crystal; symmetry; functional; G-modulus [GPa]; E-modulus [GPa]; negative ratio of transverse to axial strain; volumetric mass density [g/cm^3]; bulk modulus under hydrostatic loading [GPa]; A^U
La4Sb2AsP; P2/m; r2SCAN+rVV10; 38.6; 96.7; 0.25; 5.96; 65.1; 1.1
Ca2Au3Ga; Pmm2; DFT-r2SCAN; 20.4; 55.3; 0.35; 9.21; 53.9; 1.0
Ta2Cr3Al; R-3m; DFT-r2SCAN; 104; 270; 0.30; 10.8; 229; 0.26
TaMn3Rh4; P4/mmm; DFT-r2SCAN; 94.4; 244; 0.29; 10.8; 197; 0.28
Co2CuGe; I4/mmm; DFT-r2SCAN; 79.0; 205; 0.30; 9.28; 171; 1.7
Ca2Rh3IrSn4; P-4m2; DFT-r2SCAN; 25.1; 69.9; 0.39; 8.23; 108; 0.39
WRh3; P63/mmc; DFT-r2SCAN; 148; 383; 0.30; 14.6; 312; 0.06
CaVAsO6; P-31c; DFT-r2SCAN; 55.4; 145; 0.31; 4.14; 113; 1.4
BaSrSi4; C2221; DFT-r2SCAN; 37.7; 93.7; 0.24; 3.82; 60.2; 0.60
ScZr3O; Pm-3m; DFT-r2SCAN; 61.5; 158; 0.28; 5.90; 120; 0.23
Hf3ZnN; Cmcm; DFT-r2SCAN; 104; 256; 0.24; 12.5; 162; 0.16
K2ZnF4; I4/mmm; DFT-r2SCAN; 23.8; 62.0; 0.30; 3.41; 53.0; 0.37
V4GeC2As; P-6m2; DFT-r2SCAN; 106; 270; 0.28; 6.62; 203; 0.79
Sr3Mg2P4; C2/m; DFT-r2SCAN; 35.6; 87.3; 0.22; 3.27; 52.7; 0.26
Bi2PdAuO6; P21/c; DFT-r2SCAN; 16.9; 47.7; 0.41; 9.47; 81.2; 11
Ti2CBi; P63/mmc; DFT-r2SCAN; 54.2; 142; 0.31; 8.27; 122; 0.46
FeCoP; Pnma; DFT-r2SCAN; 107; 270; 0.26; 7.50; 183; 0.45
EuAuIn4; Cmcm; DFT-r2SCAN; 24.0; 62.9; 0.31; 8.98; 55.9; 0.70
TiCoNiRh; Pmmm; DFT-r2SCAN; 102; 262; 0.29; 8.91; 203; 0.83
NaMgAs; P4/nmm; DFT-r2SCAN; 22.7; 56.5; 0.24; 2.96; 36.6; 0.53
Hf3MnFe2; P4/mmm; DFT-r2SCAN; 70.0; 176; 0.25; 12.1; 119; 0.08
Zr4AuZn3; Pmm2; DFT-r2SCAN; 45.1; 120; 0.33; 8.20; 117; 0.93
Sc3In2Al; P4/mmm; DFT-r2SCAN; 45.8; 114; 0.25; 5.09; 74.8; 0.89
MnTaS4; C2/m; r2SCAN+rVV10; 24.4; 60.1; 0.23; 5.14; 31.8; 2.9
CuMgMn4O8; P1; r2SCAN+U; 53.2; 143; 0.35; 4.78; 156; 1.5
EuPtAs; I41md; DFT-r2SCAN; 36.1; 96.4; 0.33; 10.5; 94.2; 0.14
Fe4CoNi; C2/m; DFT-r2SCAN; 69.7; 186; 0.33; 8.16; 186; 2.4
SrLaGe2; Pmc21; DFT-r2SCAN; 36.8; 89.6; 0.22; 5.58; 52.5; 0.21
Pd3CuZn4; P4/mmm; DFT-r2SCAN; 43.8; 120; 0.37; 9.86; 153; 5.3
Sc2O2S (scandium oxysulfide); P-3m1; DFT-r2SCAN; 80.4; 204; 0.27; 3.78; 149; 0.32
Au4InSnSb2; I4/mmm; DFT-r2SCAN; 14.1; 40.1; 0.42; 11.4; 84.1; 36
Ca2NbMoO6; C2/m; r2SCAN+U; 78.2; 204; 0.31; 4.90; 173; 0.73